ferroelectric lithium metatantalate (R3c, rhombohedral), uniaxial strain ∥ [11-20]: -1.5% / PBE / orientationally averaged effective hole mass (harmonic average): 1.882 m0 / strain energy per atom: 1.469 meV per atom / uniaxial stress (tension positive): -2.920 GPa
cubic GeTiO3 / WC+SOC (remark: doubtful) / orientationally averaged effective hole mass (harmonic average): 1.726 m0
AlGaS3 (Pmn21, orthorhombic) / r²SCAN / orientationally averaged effective hole mass (harmonic average): 1.149 m0
AgCsP2S6 (Imm2, orthorhombic) / mBJ (remark: doubtful) / orientationally averaged effective hole mass (harmonic average): 2.290 m0
manganese(IV) oxide (P42nm, tetragonal) / PBE (remark: doubtful) / orientationally averaged effective hole mass (harmonic average): 2.118 m0
ScSbO3 (R-3, rhombohedral) / r²SCAN / orientationally averaged effective hole mass (harmonic average): 2.189 m0
SnWO5 (Pc) / PBE (remark: doubtful) / orientationally averaged effective hole mass (harmonic average): 2.463 m0
high tridymite (silicon(IV) oxide) / PBEsol (remark: doubtful) / orientationally averaged effective hole mass (harmonic average): 1.462 m0
Li2HOCl (Pnma, orthorhombic) / PBE+D3(BJ) (remark: doubtful) / orientationally averaged effective hole mass (harmonic average): 4.114 m0
ordered Sr0.5Ca0.5SnO3 (Fm-3m, cubic) / PBEsol (remark: doubtful) / orientationally averaged effective hole mass (harmonic average): 1.002 m0
indium orthoarsenate (P3121, trigonal) / mBJ (remark: doubtful) / orientationally averaged effective hole mass (harmonic average): 5.091 m0
ordered Mg0.5Hg0.5In2S4 (F-43m, cubic), (110) in-plane biaxial strain of +4.5% / GLLB-SC / orientationally averaged effective hole mass (harmonic average): 0.993 m0
SrSnTi2O6 (P4/mmm), at 4 GPa / PBEsol (remark: doubtful) / orientationally averaged effective hole mass (harmonic average): 0.785 m0
ordered Ga0.625Al0.375N (Cm, monoclinic), uniaxial strain ∥ [001]: -1.5% / PBEsol / orientationally averaged effective hole mass (harmonic average): 0.688 m0 / strain energy per atom: 2.352 meV per atom / uniaxial stress (tension positive): -4.447 GPa
Ba3Ti2PbO9 (Amm2), at 4 GPa / mBJ (remark: doubtful) / orientationally averaged effective hole mass (harmonic average): 1.775 m0
ordered Ge0.25Si0.75O2 (Cmmm, orthorhombic), (001) in-plane biaxial strain of +1.5% / PBE / orientationally averaged effective hole mass (harmonic average): 1.360 m0
Cs2Se3 (Cmc21, orthorhombic) / PBE / orientationally averaged effective hole mass (harmonic average): 2.538 m0
diantimony trisulfide (C2/m, monoclinic), uniaxial strain ∥ [100]: -3% / PBE+D3(BJ) (remark: doubtful) / orientationally averaged effective hole mass (harmonic average): 0.367 m0
CaMg2PBi (P3m1, trigonal), (11-20) in-plane biaxial strain of +3.6% / PBE (remark: doubtful: the gap is so narrow that the bands may be inverted) / orientationally averaged effective hole mass (harmonic average): 0.169 m0
ordered AlP0.75As0.25 (I-42m, tetragonal), (001) in-plane biaxial strain of +0.5% / PBEsol / orientationally averaged effective hole mass (harmonic average): 0.347 m0 / strain energy per atom: 0.370 meV per atom / average in-plane normal stress (+ tensile, − compressive): 0.594 GPa
GaB2As3 (Imm2, orthorhombic), (001) in-plane biaxial strain of +1% / PW91 / orientationally averaged effective hole mass (harmonic average): 0.198 m0
tetragonal barium metatitanate, uniaxial strain ∥ [001]: -3% / PBE (remark: doubtful) / orientationally averaged effective hole mass (harmonic average): 1.191 m0
LaCuHf2O6 (P4/mmm) / PBE (remark: doubtful) / orientationally averaged effective hole mass (harmonic average): 3.434 m0
ordered Hf0.5Zr0.5GeO4 (I-4, tetragonal) / PBE (remark: doubtful) / orientationally averaged effective hole mass (harmonic average): 1.488 m0